DFT results

vacancy-compensated Be-doped Pca2₁ Hf₀.₅Zr₀.₅O₂, Be on 9.38% of cation sites and vacancies on 4.69% of O sites, σ = 0, single SQS configuration, Zr₁₅Hf₁₄Be₃O₆₁ / LDA (remark: not checked against measurements) / average high-frequency dielectric constant ε∞: 5.08
polar orthorhombic HfO₂ whose cation sites are 6.25% La and 6.25% Gd, with 3.12% of the O sites vacant to compensate, σ = 0, single SQS configuration, Hf₂₈La₂Gd₂O₆₂ / r2SCAN+rVV10 (remark: not checked against measurements) / average high-frequency dielectric constant ε∞: 4.64